Simulation summary

- interstitial oxygen near the interface between amorphous Al2O3 and the underlying amorphous InGa3Zn2O8, 1.9 Å into the amorphous InGa3Zn2O8 from interface 1, bonded to 2 Ga + 1 Zn at charge +1, bonded to 1 Ga + 1 In + 1 Zn at charge -2: DFT (r2SCAN) (remark: one site in one model; shallow levels aren't counted; includes a wider rearrangement of the stack; the defect moves or rebonds away from this site) most stable defect charge state with the Fermi energy at the amorphous InGa3Zn2O8 valence-band edge 1 e, stable charge state at the CBM of amorphous InGa3Zn2O8 -2 e